First-principles data

Calculations on trigonal GaN2Y in #156 with DFT-PBEsol yield a me* of 0.14 mₑ.

With DFT (LDA), we obtain for tetragonal C2TaW in #123 (using the NbTaC2 cell parameters) a calculated E_gap of 0.00 eV.

Calculations on hexagonal Ge3Si in #187 (+2% [1-100] uniaxial strain, lateral dimensions fixed) with DFT-PBEsol yield a calculated E_gap of 0.00 eV.

Calculations on monoclinic BiSe4V in #11 (starting from the P21 structure) with DFT-PBEsol yield an E_form of -0.32 eV atom⁻¹.